Computed values

CsLaS2 (space group R-3m), +1.6% biaxial strain in the (11-20) plane
functional: HSE06@PBE
calculated bandgap: 3.32 eV

LaCoNiGa5 (space group C2/m)
functional: HSE12
remark: doubtful: it includes the strain energy of another functional's geometry
energy relative to the ordered Imm2 structure: -4.370 meV/atom

ZnPbTi4N2 (space group P-6m2)
functional: r²SCAN-L
DOS within ~0.2 eV of EF: 0.616 states/eV per atom

CdAl4As2P2S (space group Pm), -1.5% biaxial strain in the (001) plane
functional: DFT (PBEsol)
calculated smallest valence-to-conduction band gap at the same k-point: 1.359 eV

PuCo2 (space group Fd-3m)
functional: MACE-MPA-0 (machine-learned potential)
compression modulus: 149 GPa

V4W5 (space group C2/m)
functional: PET-OMat-S (machine-learned potential)
enthalpy of formation: -0.08 eV/atom

PtNi2Si (space group I-4m2)
functional: RPA@r²SCAN
enthalpy of formation: -0.38 eV/atom

h-zirconium ruthenium phosphide
functional: PET-OMAD-S (machine-learned potential)
volume: 14.9 A^3/atom

NiAgPd2In2 (space group P3m1)
functional: r2SCAN meta-GGA
mass density: 10.40 g/cm³
mean nearest-neighbour (NN) spacing: 2.691 Å
lattice parameter along the a axis: 4.492 Å
lattice constant c: 5.567 Å
Pd-site bond length averaged over the 14 nearest neighbours: 2.949 Å

1T-zirconium ditelluride (space group P-3m1), +2% uniaxial strain along [11-20], other dimensions held
functional: r²SCAN+D3(BJ)
mean nearest-neighbour (NN) spacing: 2.902 Å
minimum first-shell distance around Te: 2.902 Å
largest Te–ligand distance in the first coordination shell: 2.915 Å

BaCu2S2 (space group I4/mmm), +1.5% uniaxial strain along [110], other dimensions held
functional: PET-MAD-S 1.6 (machine-learned potential)
strain energy: 1.406 meV/atom
axial stress under uniaxial loading (tensile positive): 1.528 GPa

In7P2AsSb4 (space group R3m)
functional: DFT (PBEsol)
enthalpy of formation: -0.08 eV/atom

Hf3SSe3Te2 (space group Cm), -1.6% biaxial strain in the (100) plane
functional: r²SCAN+D3(BJ)
volume: 26.3 A^3/atom

Ba4Mg3Zn (space group P4/mmm), +1.2% biaxial strain in the (001) plane
functional: HSE06 hybrid DFT
calculated bandgap: 0.00 eV

LiH (space group Fm-3m)
functional: r2SCAN meta-GGA
calculated bandgap: 3.64 eV

Cs2HI (space group P4/mbm), +1% biaxial strain in the (001) plane, other dimensions held
functional: r2SCAN meta-GGA
remark: doubtful
harmonic mean of the directional hole effective masses: 3.313 m_e

TaNb3S5Te3 (space group P3m1)
functional: rev-vdW-DF2
enthalpy of formation: -0.89 eV/atom

AmAs (space group R-3m)
functional: r2SCAN meta-GGA
remark: not the ground state; doubtful
G_VRH: 35.89 GPa
Hill Young's modulus EH: 90.05 GPa
C11: 108.8 GPa
C12: 28.75 GPa
C13: 47.17 GPa
C33: 86.39 GPa

Fe2CoMn3 (space group P2/m)
functional: v2-sregTM
DOS within ~0.4 eV of EF: 1.124 states/eV per atom
largest single-site spin moment (m_max): 1.539 μ_B

Al8P2As4BiSb (space group I-42m)
functional: HSE06 hybrid DFT
calculated smallest valence-to-conduction band gap at the same k-point: 1.484 eV

Pt2Al3 (space group P-3m1), -1% uniaxial strain along [11-20]
functional: r2SCAN meta-GGA
lattice parameter along the a axis: 4.211 Å
lattice constant c: 5.197 Å
mass density: 9.868 g/cm³
mean nearest-neighbour (NN) spacing: 2.509 Å
minimum first-shell distance around Pt: 2.495 Å
largest Pt–ligand distance in the first coordination shell: 2.994 Å
experiment: unstrained Pt2Al3 (hexagonal, P-3m1): a = 4.209 Å; unstrained Pt2Al3 (phase not stated): density 9.862 g/cm³ (phase stable below 1794 K, X-ray)

Co4PdMn (space group Cm)
functional: MACE-MPA-0 (machine-learned potential)
G_VRH: 76.38 GPa
Hill Young's modulus EH: 194.7 GPa
ν (Hill average): 0.275
longitudinal wave velocity of the polycrystalline aggregate: 5.212 km s⁻¹
transverse elastic wave velocity in the polycrystal: 2.905 km s⁻¹
Debye characteristic temperature from elastic data: 419.0 K

21H-silicon carbide, +1.5% biaxial strain in the (0001) plane
functional: r2SCAN meta-GGA
lattice parameter along the a axis: 3.125 Å
lattice constant c: 52.72 Å
mass density: 3.136 g/cm³
mean nearest-neighbour (NN) spacing: 1.892 Å
minimum first-shell distance around C: 1.890 Å
largest C–ligand distance in the first coordination shell: 1.909 Å
experiment: unstrained SiC (2H, P63mc): density 3.214 g/cm³ (293 K); unstrained SiC (α, 19-layer, P3m1): a = 3.073, c = 47.75 Å

VRu2MoN4 (space group P3m1)
functional: r2SCAN meta-GGA
lattice parameter along the a axis: 2.805 Å
lattice constant c: 11.47 Å
mass density: 8.603 g/cm³
mean nearest-neighbour (NN) spacing: 2.039 Å

titanium monotelluride (TiTe) (space group I41md), on the lattice of HfTe
functional: r2SCAN meta-GGA
mean nearest-neighbour (NN) spacing: 2.881 Å
Ti-site bond length averaged over the 6 nearest neighbours: 2.888 Å

Ti3Ni13 (space group P-6m2)
functional: r2SCAN meta-GGA
DOS within ~0.4 eV of EF: 0.819 states/eV per atom
DOS spin polarization near EF: -47.48 %
largest single-site spin moment (m_max): 0.883 μ_B

LiNCO (space group R3m)
functional: mBJ
electron effective mass m*: 0.72 m_e

NpS (space group Fm-3m)
functional: DFT (PBEsol)
C44: 23.07 GPa
largest single-site spin moment (m_max): 3.534 μ_B
ν (Hill average): 0.290
longitudinal wave velocity of the polycrystalline aggregate: 4.062 km s⁻¹
transverse elastic wave velocity in the polycrystal: 2.210 km s⁻¹
Debye characteristic temperature from elastic data: 272.1 K
experiment: ordered moment 0.9 μB (NaCl type, for Np)

TaCoPtAl (space group F-43m)
functional: r2SCAN meta-GGA
spectral reflectance at 589 nm: 47.73 %
n at 589 nm: 4.448
imaginary part of the refractive index at 589 nm: 2.088
n at 193 nm: 2.241
imaginary part of the refractive index at 193 nm: 2.274

VTi5C6 (space group C2/m), +1.5% biaxial strain in the (100) plane
functional: SCAN
DOS within ~0.4 eV of EF: 0.248 states/eV per atom

TaV3Au8 (space group Immm)
functional: SevenNet-0 (machine-learned potential)
lowest Γ-point phonon frequency excluding acoustic modes (imaginary reported as negative): -34.54 cm⁻¹

MgBeZn4Se6 (space group P3m1)
functional: DFT (PBEsol)
electron effective mass m*: 0.12 m_e